First-principles data

At the r2SCAN meta-GGA level, SnGe2SiSe8 (P-4) shows an energy of formation of -0.38 eV per atom.
At the r²SCAN+D3(BJ) level, SnWS2Se2 (P-6m2) shows an energy of formation of -0.40 eV per atom.
According to HSE06+D3(BJ), Mo3TaS5Te3 (P3m1) (remark: doubtful: it includes the strain energy of another functional's geometry) has an energy of formation of -0.77 eV per atom.
At the HSE06 hybrid DFT level, ilmenite-type lithium metaniobate (R-3) shows an energy of formation of -2.69 eV per atom. When LiNbO3 (R3c) is measured, the formation enthalpy is -1338 kJ/mol.
According to r2SCAN meta-GGA, BaAsO3 (Fm-3m) has an energy of formation of -2.06 eV per atom.
According to vdW-DF-cx, CuMgBa6 (I4/mmm) (remark: doubtful: it includes the strain energy of another functional's geometry) has an energy of formation of 0.05 eV per atom.
According to HSE06 hybrid DFT, Al3Pd4La (R-3m) (remark: doubtful: it includes the strain energy of another functional's geometry) has an energy of formation of -1.03 eV per atom.
According to SCAN+rVV10, Li2PbGeS3Se (Cmc21) (Cm order with 39% unlike pairs) (remark: doubtful: it includes the strain energy of another functional's geometry) has an energy of formation of -0.93 eV per atom.
According to DFT-LDA, alpha-ThSi2-type LaSi2 (I41/amd) has an energy of formation of -0.72 eV per atom. As measured, it has a formation enthalpy of -44.4 kcal/mol, or -0.642 eV/atom (298 K).
According to r2SCAN meta-GGA, LiPbSeF (P4/nmm) has an energy of formation of -1.65 eV per atom.
At the HSE06 hybrid DFT level, Pb3Zr3C4Ge2 (Pmm2) (remark: doubtful: it includes the strain energy of another functional's geometry) shows an energy of formation of 0.73 eV per atom.
According to HSE06+D3(BJ), Ga2In2Se3Te3 (P2/m) (remark: doubtful: it includes the strain energy of another functional's geometry) has an energy of formation of -0.38 eV per atom.
At the GGA-PBEsol level, Pd9Cr2Mg (I4/mmm) (remark: not the ground state) shows an energy of formation of -0.19 eV per atom.
According to WC, AlTlAgLiS4 (I-4) (remark: doubtful: it includes the strain energy of another functional's geometry) has an energy of formation of -0.78 eV per atom.
At the r2SCAN meta-GGA level, Au6MnTi (C2/m) shows an energy of formation of -0.27 eV per atom.
At the BEEF-vdW level, Sr2AsBr (R-3m) shows an energy of formation of -1.71 eV per atom.
At the GGA-PBEsol level, ZnPbSeTe (P2/m) shows an energy of formation of -0.31 eV per atom.
At the rVV10 level, C24H20ClNO2Te2 (P-1) shows an energy of formation of -0.10 eV per atom.
At the PET-MAD-S 1.6+D3(BJ) (machine-learned potential) level, W2SnS5Te (Cm) (remark: doubtful: it relaxed to a cell whose proportions differ from the given one's by over 8%) shows an energy of formation of -0.55 eV per atom.
According to HSE06 hybrid DFT, ZnCuCaGe2 (I-4m2) has an energy of formation of -0.39 eV per atom.
At the revTPSS level, ScSrBa2O6 (Fm-3m) (remark: doubtful: it includes the strain energy of another functional's geometry) shows an energy of formation of -2.23 eV per atom.
According to DFT-LDA, AgIn2Sb (Amm2) (remark: doubtful: it includes the strain energy of another functional's geometry) has an energy of formation of 0.11 eV per atom.
At the SevenNet-l3i5 (machine-learned potential) level, Cu6Ir (R-3m) shows an energy of formation of 0.05 eV per atom.
According to DFT-LDA, Ni3C (P6322) has an energy of formation of 0.01 eV per atom. In experiments on Ni3C (R-3c), the formation enthalpy is 37.656 kJ/mol, or 0.09757 eV/atom (298 K).